Calculated properties

m-hafnium(IV) oxide, Cu_{i}, in the q = +1 charge state by HSE06 hybrid DFT (remark: rough, as an atom is too loosely held to be harmonic) → Cu self-force constant along the softest principal axis 2.0 eV/Å², intermediate principal on-site spring constant k_mid of copper 11.8 eV/Å², maximum principal value of the onsite force-constant tensor Φ_ii of the copper atom 16.7 eV/Å²